DFT results

Mg/O co-substituted zinc-blende GaN with cation-site Mg and anion-site O fractions of 4.17% and 4.17% respectively, fully relaxed Ga46Mg2N46O2 supercell, one special quasi-random structure
functional: r2SCAN+rVV10
average Bader charge per Ga atom: 1.66 e
average Bader charge per Mg atom: 1.70 e
average Bader charge per N atom: -1.67 e
average Bader charge per O atom: -1.41 e

GaN (wurtzite), Y content 41.7% of cation sites, fully relaxed Ga28Y20N48 supercell, one special quasi-random structure
functional: r2SCAN+rVV10
average Bader charge per Ga atom: 1.60 e
average Bader charge per Y atom: 1.97 e
average Bader charge per N atom: -1.75 e

wz-GaN:Sr,Sn with 12.5% Sr and 12.5% Sn as percentages of all cation sites, fully relaxed Ga36Sr6Sn6N48 supercell, one special quasi-random structure
functional: r2SCAN+rVV10
average Bader charge per Ga atom: 1.64 e
average Bader charge per Sn atom: 2.00 e
average Bader charge per Sr atom: 1.44 e
average Bader charge per N atom: -1.66 e

B1-phase Ga0.75Sc0.25N with Lu occupying 4.17% of cation sites, fully relaxed Ga34Sc12Lu2N48 supercell, one special quasi-random structure
functional: r2SCAN+rVV10
average Bader charge per Ga atom: 1.70 e
average Bader charge per Sc atom: 1.92 e
average Bader charge per Lu atom: 1.98 e
average Bader charge per N atom: -1.77 e

tetragonal P42/nmc Hf0.5Zr0.5O2 with Ga and V substituting 9.38% and 9.38% of the cations, respectively, fully relaxed Hf13Zr13Ga3V3O64 supercell, one special quasi-random structure
functional: r2SCAN+rVV10
remark: the tetragonal cell is distorted, and is tetragonal only on average
average Bader charge per Ga atom: 2.00 e
average Bader charge per Hf atom: 2.73 e
average Bader charge per Zr atom: 2.69 e
average Bader charge per V atom: 2.36 e
average Bader charge per O atom: -1.31 e

zinc blende GaN with Zn on 4.17% of the cation sites and Ta on 2.08% of the cation sites, stress-free, one quasi-random Ga45Zn2TaN48 cell
functional: r2SCAN+rVV10
average Bader charge per Ga atom: 1.65 e
average Bader charge per Ta atom: 2.50 e
average Bader charge per Zn atom: 1.11 e
average Bader charge per N atom: -1.65 e

zinc blende GaN with Zn on 25% of the cation sites and Si on 25% of the cation sites, stress-free, one quasi-random Ga24Zn12Si12N48 cell
functional: r2SCAN+rVV10
average Bader charge per Ga atom: 1.66 e
average Bader charge per Si atom: 3.14 e
average Bader charge per Zn atom: 1.11 e
average Bader charge per N atom: -1.89 e

wz-GaN:Mg,Ta with 25% Mg and 12.5% Ta as percentages of all cation sites, fully relaxed Ga30Mg12Ta6N48 supercell, one special quasi-random structure
functional: r2SCAN+rVV10
average Bader charge per Ga atom: 1.65 e
average Bader charge per Ta atom: 2.50 e
average Bader charge per Mg atom: 1.70 e
average Bader charge per N atom: -1.76 e

layered hexagonal phase of GaN containing calcium at 4.17% and zirconium at 4.17% of the cation sites, constrained to stay flat, fully relaxed Ga44Ca2Zr2N48 supercell, one special quasi-random structure
functional: r2SCAN+rVV10
average Bader charge per Ga atom: 1.69 e
average Bader charge per Ca atom: 1.42 e
average Bader charge per Zr atom: 2.34 e
average Bader charge per N atom: -1.71 e

ZrO2:Ga (12.5 cat%) in the monoclinic P21/c phase with compensating V_O on 3.12% of sites, ε_xx = ε_yy = -2% referred to the polar phase's (001) plane, this phase's own lowest-energy orientation, one SQS realization, Zr28Ga4O62
functional: r2SCAN+rVV10
average Bader charge per Ga atom: 2.02 e
average Bader charge per Zr atom: 2.67 e
average Bader charge per O atom: -1.34 e

wurtzite GaN with Sr on 25% of the cation sites and Ge on 25% of the cation sites, stress-free, one quasi-random Ga24Sr12Ge12N48 cell
functional: r2SCAN+rVV10
average Bader charge per Ga atom: 1.62 e
average Bader charge per Sr atom: 1.46 e
average Bader charge per Ge atom: 1.99 e
average Bader charge per N atom: -1.67 e

zincblende GaN with 25% Gd cation substitution, fully relaxed Ga36Gd12N48 supercell, one special quasi-random structure
functional: r2SCAN+rVV10
average Bader charge per Ga atom: 1.61 e
average Bader charge per Gd atom: 1.87 e
average Bader charge per N atom: -1.67 e

Li+Zr co-substituted GaN in the zinc blende structure (cation site fractions: Li 2.08%, Zr 4.17%), fully relaxed Ga45Zr2LiN48 supercell, one special quasi-random structure
functional: r2SCAN+rVV10
average Bader charge per Ga atom: 1.65 e
average Bader charge per Li atom: 0.87 e
average Bader charge per Zr atom: 2.28 e
average Bader charge per N atom: -1.66 e

layered hexagonal phase of GaN containing calcium at 4.17% and hafnium at 4.17% of the cation sites, constrained to stay flat, fully relaxed Ga44Ca2Hf2N48 supercell, one special quasi-random structure
functional: r2SCAN+rVV10
average Bader charge per Ga atom: 1.69 e
average Bader charge per Ca atom: 1.42 e
average Bader charge per Hf atom: 2.39 e
average Bader charge per N atom: -1.71 e

Hf0.5Zr0.5O2 with the monoclinic P21/c structure and dual cation substitution by Ga (12.5%) and Nb (12.5%), fully relaxed Hf12Zr12Ga4Nb4O64 supercell, one special quasi-random structure
functional: r2SCAN+rVV10
average Bader charge per Ga atom: 2.02 e
average Bader charge per Hf atom: 2.72 e
average Bader charge per Zr atom: 2.68 e
average Bader charge per Nb atom: 2.88 e
average Bader charge per O atom: -1.32 e

wurtzite Ga0.75Sc0.25N with Al on 33.3% of the cation sites, stress-free, one quasi-random Ga20Al16Sc12N48 cell
functional: r2SCAN+rVV10
average Bader charge per Ga atom: 1.64 e
average Bader charge per Al atom: 2.50 e
average Bader charge per Sc atom: 1.89 e
average Bader charge per N atom: -1.99 e

B1-phase GaN with Gd occupying 8.33% of cation sites, fully relaxed Ga44Gd4N48 supercell, one special quasi-random structure
functional: r2SCAN+rVV10
average Bader charge per Ga atom: 1.72 e
average Bader charge per Gd atom: 1.95 e
average Bader charge per N atom: -1.74 e

rock salt GaN with Mg on 16.7% of the cation sites and Ti on 16.7% of the cation sites, stress-free, one quasi-random Ga32Mg8Ti8N48 cell
functional: r2SCAN+rVV10
average Bader charge per Ga atom: 1.74 e
average Bader charge per Ti atom: 2.10 e
average Bader charge per Mg atom: 1.72 e
average Bader charge per N atom: -1.80 e

wurtzite GaN with Mg on 8.33% of the cation sites and Hf on 8.33% of the cation sites, (0001) film at 0% biaxial strain, one quasi-random Ga40Mg4Hf4N48 cell
functional: r2SCAN+rVV10
average Bader charge per Ga atom: 1.66 e
average Bader charge per Mg atom: 1.70 e
average Bader charge per Hf atom: 2.33 e
average Bader charge per N atom: -1.72 e

w-GaN, (0001) film, biaxial in-plane strain of +1%
functional: r2SCAN+rVV10
average Bader charge per Ga atom: 1.66 e
average Bader charge per N atom: -1.66 e

rock salt-type GaN:Zn,Mo (12.5% Zn, 4.17% Mo, relative to all cations), fully relaxed Ga40Zn6Mo2N48 supercell, one special quasi-random structure
functional: r2SCAN+rVV10
average Bader charge per Ga atom: 1.75 e
average Bader charge per Zn atom: 1.22 e
average Bader charge per Mo atom: 2.31 e
average Bader charge per N atom: -1.71 e

layered hexagonal phase of GaN with a boron cation fraction of 16.7%, constrained to stay flat, ε_xx = ε_yy = -1% referred to the wurtzite phase's (0001) plane, one SQS realization, Ga40B8N48
functional: r2SCAN+rVV10
average Bader charge per Ga atom: 1.68 e
average Bader charge per B atom: 2.28 e
average Bader charge per N atom: -1.78 e

layered hexagonal phase of GaN with a scandium cation fraction of 25%, constrained to stay flat, ε_xx = ε_yy = -3% referred to the wurtzite phase's (0001) plane, one SQS realization, Ga36Sc12N48
functional: r2SCAN+rVV10
average Bader charge per Ga atom: 1.64 e
average Bader charge per Sc atom: 1.89 e
average Bader charge per N atom: -1.70 e

layered hexagonal polymorph of GaN (kept unbuckled) containing 8.33% zinc in its cation sublattice and 8.33% oxygen in its anion sublattice, fully relaxed Ga44Zn4N44O4 supercell, one special quasi-random structure
functional: r2SCAN+rVV10
average Bader charge per Ga atom: 1.72 e
average Bader charge per Zn atom: 1.19 e
average Bader charge per N atom: -1.70 e
average Bader charge per O atom: -1.35 e